compound & symmetry & method & calculated band gap [eV] \\
\hline
TiMg$_{14}$Y & Pm & r2SCAN & 0.00 \\
MnFe$_{2}$P$_{3}$O$_{12}$ & Pm & HSE06 & 2.90 \\
LaPbRbBr$_{6}$ & P$\bar{3}$1c & HSE06 & 5.11 \\
NbMg$_{2}$LaN$_{4}$ & Pmn2$_{1}$ & HSE06 & 3.50 \\
AgGeF$_{5}$ & C2/c & HSE06 & 4.12 \\
Al$_{5}$Au$_{3}$Y$_{2}$ & Cmc2$_{1}$ & r2SCAN & 0.00 \\
RhAgRb$_{2}$Br$_{6}$ & P$\bar{3}$m1 & HSE06 & 2.20 \\
MgFeGe & P4/nmm & HSE06 & 0.00 \\